DFT results

formula  symmetry  case  method  remark  surface energy [J/m2]
MoSi  P-6m2  (10-10) surface  r2SCAN  -  2.4
(10-1) tungstia surface  P2, no. 3  -  r2SCAN  perhaps lowered by a distortion  0.6
(01-12) SbAsSe3 surface  P3m1, no. 156  -  r2SCAN+rVV10  -  0.3
(111) FeCoBe2 surface  I4/mmm, no. 139  -  r2SCAN  -  2.5